Calculated properties

At the GGA-PBEsol level, MoNi₃(100) (space group Pmmn) (6.3 Å film) shows a surface formation energy of 2.6 J m-2.
At the PET-OMat-S (machine-learned potential) level, the (010) surface of CaSb2 (space group P21/m) (8.6 Å film) shows a surface formation energy of 0.4 J m-2.
At the PET-MAD-S 1.6 (machine-learned potential) level, cubic aluminum phosphide(110) (3.9 Å film) shows a surface formation energy of 0.8 J m-2.
At the GGA-PBEsol level, ordered PbS₀.₅Se₀.₅(11-20) (space group R-3m) (8.5 Å film) shows a surface formation energy of 0.4 J m-2.
According to LAK, In₃AsSb₂(100) (space group I-4m2) (9.2 Å film) (remark: doubtful: it includes the strain energy of another functional's geometry) has a surface formation energy of 0.5 J m-2.
According to WC, MgCdZn₃S₅(11-20) (space group R3m) (5.8 Å film) (remark: doubtful: it includes the strain energy of another functional's geometry) has a surface formation energy of 0.6 J m-2.
According to PW91, ordered Hf₀.₅Zr₀.₅(11-20) (space group P-6m2) (6.3 Å film) (remark: doubtful: it includes the strain energy of another functional's geometry) has a surface formation energy of 1.8 J m-2.
According to GGA-PBE, B2 CoTi(110) (10.5 Å film) has a surface formation energy of 1.8 J m-2.
According to GGA-PBEsol, FeTeSe(100) (space group Pmn2₁) (5.6 Å film) (remark: doubtful) has a surface formation energy of 1.2 J m-2.
At the MACE-MPA-0 (machine-learned potential) level, the (11-20) surface of NiAgIn3 (space group P3m1) (9.3 Å film) shows a surface formation energy of 0.6 J m-2.
According to GGA-PBE, RhPd₂(0001) (space group P-3m1) (20.2 Å film) has a surface formation energy of 1.3 J m-2.
According to PW91, the (11-20) surface of TaGe2Sb (space group R3m) (7.3 Å film) (remark: doubtful: it includes the strain energy of another functional's geometry) has a surface formation energy of 0.5 J m-2.